Calculated properties

r2SCAN+U run on V2O3 (space group P-1) finished: average Bader charge of V = 1.93 e, average Bader charge of O = -1.29 e
r2SCAN+rVV10 run on Cu2ZnGeTe3S (space group Cm) finished: average Bader charge of Cu = 0.30 e, average Bader charge of Zn = 0.67 e, average Bader charge of Ge = 0.63 e, average Bader charge of Te = -0.35 e, average Bader charge of S = -0.83 e
r2SCAN meta-GGA run on Zr3Te (space group P4_2/n) finished: average Bader charge of Zr = 0.60 e, average Bader charge of Te = -1.79 e
r2SCAN meta-GGA run on Mg4MnN4 (space group P-1) finished: average Bader charge of Mg = 1.69 e, average Bader charge of Mn = 1.48 e, average Bader charge of N = -2.06 e
r2SCAN+rVV10 run on Cs8Bi2S (space group Immm) finished: average Bader charge of Cs = 0.65 e, average Bader charge of Bi = -1.83 e, average Bader charge of S = -1.51 e
r2SCAN+rVV10 run on Ba4ZrAs4 (space group P4_2/nmc) finished: average Bader charge of Ba = 1.33 e, average Bader charge of Zr = 1.56 e, average Bader charge of As = -1.72 e
r2SCAN meta-GGA run on ZrIr3B2 (space group P6/mmm) finished: average Bader charge of Zr = 1.69 e, average Bader charge of Ir = -0.63 e, average Bader charge of B = 0.09 e
r2SCAN meta-GGA run on Sr2Fe2P2N (space group C2/m) finished: average Bader charge of Sr = 1.44 e, average Bader charge of Fe = 0.74 e, average Bader charge of P = -1.39 e, average Bader charge of N = -1.57 e